| Compound | Space group | measured | Method | Result |
|---|---|---|---|---|
| LiRuO3 | P6322 | - | r2SCAN meta-GGA | magnetic moment 0.00 μ_B/atom |
| europium(III) bromide (EuBr₃) | Cmcm | - | r2SCAN meta-GGA | magnetic moment 1.50 μ_B/atom |
| TiCrB₃ | Cmcm | - | DFT (PBE) | ΔH_f -0.80 eV/atom |
| hexagonal La2O2S | P-3m1 | density = 5.87 g/cm³ (293 K) | r2SCAN meta-GGA | mass density 5.72 g/cm³; energy above the convex hull of competing phases -121 meV/atom; E_coh 6.76 eV/atom |